DFT results

α-quartz silica, H$_{i}$-F$_{O}$ pair, spin-polarized, total moment 1 μB at charge state +1 and 0 μB at charge state 0 by r2SCAN (remark: one charge is never the lowest (negative U); from an extrapolated curve; such values missed their lab check) -> relaxation energy (charge +1, from the geometry of charge 0) 1.98 eV
polar Pca2₁ HfO$_{2}$ containing Gd on 6.25% of cation sites together with compensating O-site vacancies on 1.56% of O sites, Hf$_{30}$Gd$_{2}$O$_{63}$ SQS (one configuration), (001) film strained biaxially by 0%, collective polarization reversal, o-t-o path by r2SCAN+rVV10 -> mean travel of the anions relative to the cations 0.536 Å, effective charge of an anion over its travel -1.95 e
Si vacancy with added H near the interface of HfO2/SiO2 on Si0.75Ge0.25(001) strained to Si, 3.1 Å into Si$_{0.75}$Ge$_{0.25}$ from interface 1 (top (001) face of Si$_{0.75}$Ge$_{0.25}$, in contact with SiO$_{2}$) by r2SCAN (remark: one site in one model; the defect moves or rebonds away from this site; not checked against measurements) -> passivation reaction energy (negative if exothermic) exchanging atoms with H2 molecules (Fermi level at mid-gap of Si0.75Ge0.25) -0.70 eV
bare Ti(0001) substrate, ordered monolayer of the phosphonic acid C12H27O3P (R-PO(OH)2 → RPO3H* + ½ H2, R = dodecyl) by optB88-vdW on rev-vdW-DF2 geometries (remark: not checked against measurements; r2SCAN+rVV10's magnetism here may be an artefact; a small difference, which magnifies errors; at one density or more, without spin, though the layer may be magnetic; at one density or more, a packing that reacted further is lower, so the layer may not last) -> reaction energy per added molecule (on going from 3.85 to 4.49 per nm², negative if favourable) -5.9 eV
CH$_{3}$OH adsorbed on Mo(110) already carrying 7.1 CO adsorbates per square nanometre, surface cell area 1.12 nm² by RPBE//rev-vdW-DF2 (remark: the same calculation in rev-vdW-DF2 missed its lab check on clean surfaces) -> adsorption energy (negative if bound) -0.34 eV, change in adsorption energy from the clean surface (positive if weaker) -0.07 eV
Si$_{3}$H$_{8}$* → SiH$_{3}$SiHSiH$_{3}$* + H* step on Si-terminated t-MoSi$_{2}$(112) at a N(CH$_{3}$)$_{2}$ precoverage of 4.0 nm⁻², surface cell area 1.24 nm² by harmonic transition-state theory on optB88-vdW//rev-vdW-DF2 (remark: the same calculation in rev-vdW-DF2 missed its lab check on clean surfaces' barriers) -> log10 of the forward rate constant in s⁻¹ (200 °C) -1.2, log10 of the forward rate constant in s⁻¹ (300 °C) 1.0, log10 of the forward rate constant in s⁻¹ (400 °C) 2.5, log10 of the backward rate constant in s⁻¹ (300 °C, per site at unit coverages) 2.6, log10 of the reaction probability per collision from the gas (300 °C, if the layer doesn't block it) -10.8
amorphous mixed oxide of indium, gallium and zinc in the atomic proportions 2:1:2, O atom (neighbours Ga at 1.95 Å (which has 4 O), Ga at 1.99 Å (4 O), Zn at 2.11 Å (5 O), In at 2.33 Å (5 O); 1.64 Å from the defect) at an O vacancy (charge +2; the missing O was bonded to 2 In, 1 Ga and 1 Zn; nearest metals Ga at 1.6 Å, Zn at 1.9 Å, In at 2.5 Å, In at 2.7 Å and In at 3.3 Å) by LAK with a full core hole on r2SCAN geometries (remark: such values missed their lab check; a learned potential made the glass; includes a lasting rearrangement of the glass) -> shift of the onset of the O K-edge absorption (relative to the same atom without the defect) -1.08 eV, shift of the centroid of the O K-edge absorption (relative to the same atom without the defect) 0.00 eV
amorphous mixed oxide of indium, gallium and zinc in the atomic proportions 2:3:1, Ga atom (bonded to 5 O; 2.61 Å from the defect) at an O vacancy (charge +2; the missing O was bonded to 1 In, 1 Ga and 1 Zn; nearest metals Zn at 2.3 Å, In at 2.4 Å, Ga at 2.6 Å, In at 3.0 Å and In at 3.2 Å) by r2SCAN (remark: such values missed their lab check; a learned potential made the glass; includes a lasting rearrangement of the glass) -> quadrupole coupling C_Q of ⁷¹Ga -15.7 MHz, field-gradient asymmetry η 0.73
gas-phase protonolysis V(N(CH$_{3}$)$_{2}$)4 + N$_{2}$H$_{4}$ → V(N(CH$_{3}$)$_{2}$)3(NH$_{2}$NH) + HN(CH$_{3}$)$_{2}$ by ωB97X-D3(BJ) -> V-N distance (new bond in the first product) 1.90 Å, V-N Mayer bond order (new bond in the first product) 1.28, Hirshfeld charge on the V in the first product 0.40 e, H-N distance (new bond in the second product) 1.01 Å, H-N Mayer bond order (new bond in the second product) 0.98
Gd–Ge co-doped polar o-phase Hf$_{0.5}$Zr$_{0.5}$O$_{2}$ (Pca2_1) with Gd on 6.25% and Ge on 3.12% of cation sites, compensated by vacancies on 1.56% of O sites, at zero stress, single quasirandom Zr$_{15}$Hf$_{14}$Gd$_{2}$GeO$_{63}$ supercell without domain walls, tensor axes: 1 long axis, 3 along P (P = 0 in fluorite) by HSE06 (remark: not checked against measurements) -> elastic constant C44 75 GPa, elastic constant C55 64 GPa, elastic constant C66 104 GPa
bare monoclinic ZrO2(-111), surface Zr atom (bonded to 6 O, and to Cl of the adsorbate; 1.3 Å below the adsorbate-free surface's top heavy atom; one of 4 alike) beside reacted GeCl4 (split into Cl3Ge (on O and Zr) and Cl (on Zr)), coverage 0.75 per nm² by PBEsol ΔSCF on r2SCAN+rVV10 geometries (remark: its lab check passed, but had no case like this; other products may be lower; less sure for a transition metal in a compound) -> core-level Zr 3d5/2 binding-energy shift (relative to the substrate's own line) 0.04 eV
one F atom on free-standing graphene with a Stone-Wales defect by r2SCAN+rVV10 (remark: r2SCAN+rVV10 missed the one such barrier measured; bonds of the sheet break open; the atom probably desorbs more easily than it passes) -> barrier to pass through the sheet from where it lands 5.61 eV